| compound | system | functional | remark | energy of the initial state relative to the neutral site alone and a free H atom [eV] |
|---|---|---|---|---|
| an O vacancy near the interface of amorphous SiO2 on amorphous InGaZnO4 (model 2) | 5.4 Å into the amorphous SiO2 from interface 1, total charge 0, reaction: Si-Si + a free H atom → Si• + H-Si, or a bridge of H | HSE06 | one path at one site in one model; the start was held apart, and is no minimum; not checked against measurements | 0.21 |